At the HSE06+D3(BJ) level, W2Ti2Mo4Se15S (P1) shows a density of electronic states g(E) within roughly 0.4 eV on either side of the Fermi level of 0.205 states/eV per atom.